DFT results

* VP2O7 in Fdd2: r2SCAN+U (remark: without scattering by spins) a-axis lattice thermal conductivity κ_lat at 600 K (r2SCAN+U, phonon BTE) 1.64 W/(m·K), b-axis κL at 600 K from the phonon BTE with r2SCAN+U 1.83 W/(m·K), r²SCAN+U Boltzmann transport lattice thermal conductivity κ_lat along [001] at 600 K 1.81 W/(m·K), phonon thermal conductivity κph in the direction where it is highest, from the Boltzmann equation with r2SCAN+U at 600 K 1.83 W/(m·K), r2SCAN+U BTE mean phonon thermal conductivity at 600 K neglecting phonon-isotope scattering 1.76 W/(m·K)